Compound	Space group	System	Functional	Remark	Result	experiment
CsCO3	R-3c	-	DFT-HSE06	-	elastic constant C44 4.47 GPa; Poisson's ratio (Hill average) 0.363; longitudinal speed of sound in a polycrystal 2.498 km/s; transverse speed of sound in a polycrystal 1.160 km/s; elastic Debye temperature 134.3 K	-
Zr2VTa	R-3m	-	DFT-HSE06	not the ground state	magnetic moment 0.7 μB per atom	-
InGaTe	P3m1, No. 156	uniaxial strain ∥ [0001]: -1%	DFT-PBEsol	without LO-TO splitting	highest zone-center phonon 136 cm⁻¹	-
CdZn3S3Te	P3m1	-	DFT-r2SCAN	-	volume 23 Å³ per atom	-
Ir2Ni	P-3m1, No. 164	uniaxial strain ∥ [11-20]: +2%	DFT (LDA)	-	volume 13 Å³ per atom	-
ordered Sr0.5Ca0.5Br2	P2/m, No. 10	-	M05	-	theoretical band gap 6.7 eV	-
Na2InGaSe4	I-4	at 1 GPa	r2SCAN-L	-	theoretical smallest direct gap 1.983 eV	-
hcp Ag	P63/mmc	-	DFT-PBEsol	-	resistivity from phonons at 300 K (in the basal plane) 2.066 μΩ cm; resistivity from phonons at 300 K (along c) 1.909 μΩ cm; electron-phonon coupling constant λ 0.149; electrons' mean free path at 300 K 43.55 nm	Ag (Fm-3m): resistivity = 1.59 μΩ cm (bulk), resistivity = 1.6 μΩ cm (bulk), electron–phonon coupling constant = 0.1 (empirical, from tunnelling, Tc and specific heat)